Calculated properties

formula	symmetry	system	method	remark	result
ZrCu2S3	C2/m	(1 1 0) face, 10.9 Å film	DFT (PBEsol)	-	electron affinity 4.73 eV
Zr3AlS	Cmcm	neutral Al-on-S antisite, 30-atom cell, from the pure elements	hybrid DFT (HSE06)	doubtful: it includes the strain energy of another functional's geometry	formation energy E_f 4.95 eV